First-principles data

HSE06 predicts that Eu replacing Ag in BaAg$_2$O$_2$ [I4$_1$/amd] (remark: further charges may be stable) has a transition level above valence band (+2/+1) of 1.46 eV, a transition level below conduction band (+2/+1) of 1.60 eV, a transition level above valence band (+1/0) of 3.00 eV and a transition level below conduction band (+1/0) of 0.06 eV.
r2SCAN with HSE06 band edges gives N replacing S in Cu$_2$CdSiSe$_3$S [Cm] a transition level above valence band (0/-1) of 0.09 eV and a transition level below conduction band (0/-1) of 1.58 eV.
r2SCAN with HSE06 band edges gives an interstitial H atom in Ba$_4$Ti$_3$O$_{10}$ [Fmm2] a transition level above valence band (+1/-1) of 3.19 eV and a transition level below conduction band (+1/-1) of 0.65 eV.
r2SCAN+rVV10 with HSE06 band edges gives O on Sb's site in Sr2MgSb2 [Cmc21] (site 4a at 0 0.17 0.74) a transition level above valence band (+1/0) of 0.98 eV, a transition level below conduction band (+1/0) of 0.39 eV, a transition level above valence band (0/-1) of 1.29 eV and a transition level below conduction band (0/-1) of 0.07 eV.
r2SCAN with HSE06 band edges predicts that Mg replacing Al in Rh2O3(II)-type alumina (remark: further charges may be stable) has a transition level above valence band (0/-1) of 1.70 eV and a transition level below conduction band (0/-1) of 5.79 eV. Experiment gives Al2O3 (phase not stated) a defect level above the valence band of 0.7 eV (for Mg, acceptor, Al site, hole emission energy, thermal annealing kinetics). Experiment gives Al2O3 (sapphire, R-3c) a defect level above the valence band of 0.7 eV (single crystal, for Mg, 220 to 300 K, acceptor, thermal energy to free trapped hole, compensated crystals after UV excitation, thermal recombination kinetics).
HSE06 gives Sn replacing Sb in orthorhombic zinc monoantimonide [Pbca] a transition level above valence band (0/-1) of 0.00 eV and a transition level below conduction band (0/-1) of 0.62 eV.
r2SCAN with HSE06 band edges predicts that an Ir-site vacancy in ullmannite-type IrSbSe [P2$_1$3] (remark: further charges may be stable) has a transition level above valence band (-2/-3) of 1.34 eV and a transition level below conduction band (-2/-3) of 0.56 eV.
r2SCAN+rVV10 with HSE06 band edges gives Sb on Te's site in AuAlTe2 [Ibam] a transition level above valence band (+1/0) of 0.14 eV, a transition level below conduction band (+1/0) of 1.27 eV, a transition level above valence band (0/-1) of 0.25 eV and a transition level below conduction band (0/-1) of 1.15 eV.
HSE06 predicts that Li on Ho's site in Li6Ho(BO3)3 [P21/c] (remark: further charges may be stable; 4f levels left out) has a transition level above valence band (-1/-2) of 1.52 eV and a transition level below conduction band (-1/-2) of 5.06 eV.
HSE06 predicts that a Ga-site vacancy in defect chalcopyrite zinc thiogallate (site multiplicity 2, Wyckoff letter b, coordinates 0, 0, 0.5) (remark: further charges may be stable) has a transition level above valence band (-2/-3) of 2.06 eV and a transition level below conduction band (-2/-3) of 1.48 eV.
r2SCAN+rVV10 with HSE06 band edges predicts that O replacing Br in LaSbS$_2$Br$_2$ [P2$_1$/c] (Wyckoff position 4e at (0.34, 0.18, 0.66)) has a transition level above valence band (+1/-1) of 0.61 eV and a transition level below conduction band (+1/-1) of 2.38 eV.
DD-RSH-CAM gives a Cu-site vacancy in Cu$_2$AlBS$_4$ [I$\bar{4}$] (2c (0, 0.5, 0.25)) a transition level above valence band (0/-1) of 0.90 eV and a transition level below conduction band (0/-1) of 2.67 eV.
r2SCAN with HSE06 band edges predicts that a C-site vacancy in 21R-silicon carbide (site 3a: 0 0 0.13) has a transition level above valence band (+2/+1) of 1.72 eV, a transition level below conduction band (+2/+1) of 1.01 eV, a transition level above valence band (+1/0) of 2.08 eV and a transition level below conduction band (+1/0) of 0.66 eV.
r2SCAN with HSE06 band edges predicts that N replacing O in Na$_2$Sb$_4$O$_7$ [C2/c] (8f lattice site located at 0.21, 0.32, 0.04) (remark: further charges may be stable) has a transition level above valence band (+2/+1) of 0.67 eV, a transition level below conduction band (+2/+1) of 3.37 eV, a transition level above valence band (0/-1) of 1.42 eV and a transition level below conduction band (0/-1) of 2.62 eV.
HSE06 predicts that interstitial S in KBiS$_2$ (potassium bismuth sulfide) [R$\bar{3}$m] (remark: further charges may be stable) has a transition level above valence band (+4/+2) of 0.40 eV, a transition level below conduction band (+4/+2) of 1.74 eV, a transition level above valence band (+2/0) of 0.86 eV and a transition level below conduction band (+2/0) of 1.28 eV.
HSE06 predicts that Li on Sr's site in Sr2Bi2O2S3 [C2/m] has a transition level above valence band (0/-1) of 0.00 eV and a transition level below conduction band (0/-1) of 2.08 eV.
r2SCAN with HSE06 band edges predicts that F replacing O in Ca$_3$Al$_2$O$_6$ (tricalcium aluminate) [I4/mmm] (Wyckoff position 8g (0, 0.5, 0.08)) has a transition level above valence band (+1/0) of 3.60 eV, a transition level below conduction band (+1/0) of 0.61 eV, a transition level above valence band (0/-1) of 3.97 eV and a transition level below conduction band (0/-1) of 0.23 eV.
r²SCAN predicts that a N–vacancy defect pair (N$_{O}$–V$_{Zn}$) in InGaZnO$_4$ (IGZO) [P2/m] (ordered alloy structure) (remark: the host may rearrange around N_O–v_Zn(+1); N_O–v_Zn can rearrange into a lower defect) has a transition level above valence band (+1/-2) of 1.23 eV.
HSE06 gives a La–W defect pair (La$_{Hf}$–W$_{Hf}$) in monoclinic hafnium oxide [P2$_1$/c] a transition level above valence band (+2/+1) of 0.40 eV, a transition level below conduction band (+2/+1) of 5.28 eV, a transition level above valence band (+1/0) of 3.09 eV, a transition level below conduction band (+1/0) of 2.59 eV, a transition level above valence band (0/-1) of 3.73 eV and a transition level below conduction band (0/-1) of 1.96 eV.
r2SCAN with HSE06 band edges predicts that a Ge-site vacancy in CaGe$_4$O$_9$ [C2] (4c (0.22, 0.29, 0.32)) (remark: further charges may be stable) has a transition level above valence band (+3/+2) of 1.42 eV, a transition level below conduction band (+3/+2) of 3.74 eV, a transition level above valence band (+2/0) of 2.21 eV, a transition level below conduction band (+2/0) of 2.95 eV, a transition level above valence band (0/-1) of 2.84 eV and a transition level below conduction band (0/-1) of 2.33 eV.
r2SCAN with HSE06 band edges predicts that Ba on the Y site in Ba$_2$Y(CO$_3$)$_2$F$_3$ [Pbcn] (remark: further charges may be stable) has a transition level above valence band (0/-1) of 1.75 eV and a transition level below conduction band (0/-1) of 5.62 eV.
HSE06 predicts that an O-site vacancy in Tl$_2$(IO$_3$)$_3$ [P$\bar{1}$] (atomic position 2i: 0.41, 0.2, 0.41) (remark: From another starting structure this defect rearranged the whole cell, so a lower form exists, its energies are upper limits, and its levels may be wrong) has a transition level above valence band (+2/0) of 1.28 eV and a transition level below conduction band (+2/0) of 1.68 eV.
DD-RSH-CAM gives a S-site vacancy in wurtz-stannite Ag$_2$CdSiS$_4$ (site 2a: 0 0.39 0.87) a transition level above valence band (+2/0) of 1.09 eV, a transition level below conduction band (+2/0) of 1.65 eV, a transition level above valence band (0/-1) of 2.21 eV, a transition level below conduction band (0/-1) of 0.53 eV, a transition level above valence band (-1/-2) of 2.66 eV and a transition level below conduction band (-1/-2) of 0.08 eV.
r2SCAN+rVV10 with HSE06 band edges predicts that Sn replacing Sb in L-antimony(III) oxyfluoride has a transition level above valence band (+1/0) of 1.10 eV, a transition level below conduction band (+1/0) of 3.08 eV, a transition level above valence band (0/-1) of 1.18 eV and a transition level below conduction band (0/-1) of 3.00 eV.